DFT results

At the LDA level, GeSb8Si5 in Pm shows a N(E) within ~0.4 eV of EF of 0.315 states/eV per atom. According to LDA, GeO8Si3 in C2 (+0.8% isotropic strain within the (001) plane) has a computed band gap Eg of 4.82 eV. At the HSEsol level, an isolated sheet of GeSb2Se2Te2 shows a computed min. direct gap of 0.827 eV. According to SevenNet-l3i5 (machine-learned potential), potassium lithium telluride (KLiTe) in P4/nmm has a minimum optical phonon frequency ω_min at the Γ point (imaginary modes negative) of 59.80 cm⁻¹. According to optB88-vdW, sodium lithium aluminum selenide (NaLiAl2Se4) in C222_1 has a direction-averaged hole mass mh (harmonic mean) of 0.881 m₀. According to PBEsol, Ge5PbSn2 in P3m1 has a formation energy from the elements of 0.11 eV per atom. At the r2SCAN level, AlN in F-43m shows a computed band gap Eg of 3.94 eV. When it is measured, the band gap is 5.34 eV (zincblende). According to PBEsol, the Mo-Co-Cu compound Mo2CoCu in Pmm2 (under an applied pressure of 8 GPa) has a volume of 12.5 Å^3/atom. According to HSE06@PBE, F2H2LiLu in R3m has a computed min. direct gap of 5.440 eV. At the r2SCAN level, SiSn in Cm (+0.75% isotropic strain within the (001) plane) shows a N(E) within ~0.2 eV of EF of 0.030 states/eV per atom, a strain energy of 1.169 meV per atom and a direction-averaged in-plane stress σip (positive for tension) of 0.922 GPa. According to LDA, BaSrHfTiO6 in F-43m has a volume of 12.8 Å^3/atom. At the PBE level, gallium vanadium carbide (GaVC2) in P3m1 shows a N(E) within ~0.2 eV of EF of 0.287 states/eV per atom. According to HSE06@PBE, SnSi3O8 in C2 (+3% uniaxial strain along [010]) has a computed band gap Eg of 5.44 eV. At the PET-OMat-S (machine-learned potential) level, hafnium vanadium oxide (HfVO4) in Pc shows a GH of 92.45 GPa, a modulus of elasticity (Hill average) of 240.7 GPa, a polycrystalline Poisson's ratio ν (Hill average) of 0.302, a polycrystalline longitudinal sound velocity of 6.613 km s⁻¹, a S-wave velocity of the polycrystalline material of 3.525 km s⁻¹ and a ΘD (elastic) of 528.5 K. At the rev-vdW-DF2 level, AsFGe2 in Pmn2_1 shows a computed min. direct gap of 1.045 eV. According to r2SCAN+D3(BJ)-ATM, indium gallium nitride (In5GaN6) in P31m has an effective mass of electrons of 0.04 m₀. At the MACE-MPA-0+D3(BJ) (machine-learned potential) level, Ba2AlTaO6 in Fm-3m shows an incompressibility of 170 GPa. According to vdW-DF-cx, a sheet of WMoTe4 has a direction-averaged hole mass mh (harmonic mean) of 0.539 m₀. At the r2SCAN level, V2Nb3Ta2C7 in R3m (-3% uniaxial strain along [0001], other dimensions held) shows a N(E) within ~0.4 eV of EF of 0.386 states/eV per atom, a strain energy of 16.66 meV per atom and a uniaxial stress (+ tensile, − compressive) of -17.23 GPa. At the LDA level, the Ga-Al-Bi compound GaAlBi2 in P-4m2 (uniaxially strained by +1% along [001]) shows a strain energy of 0.430 meV per atom and a uniaxial stress (+ tensile, − compressive) of 0.473 GPa. At the GW (G0W0 from PBE) level, HgGa2S4 in P-42m shows a computed band gap Eg of 1.95 eV. As measured, HgGa2S4 (phase not stated) has a band gap of 2.84 eV (direct). At the PBE+U level, cesium nickel tungsten oxide (CsNiW2O8) in P-3m1 shows a magnetic moment of 0.08 μ_B/atom. According to PBE, GeO4Te in Cmmm has an effective mass of electrons of 0.85 m₀. At the PBEsol level, the Fe-Co-Pt-Ni compound Fe3CoPt3Ni5 in Pmmm shows a N(E) within ~0.4 eV of EF of 0.893 states/eV per atom, a spin polarization P close to the Fermi level of -49.33 % and a largest local spin magnetic moment μ_spin of 2.970 μB.